At the PBE level, ZnCdMgO3 (space group P3m1, No. 156) (uniaxially strained by -0.75% along [1-100]) shows a calculated E_gap of 1.0 eV.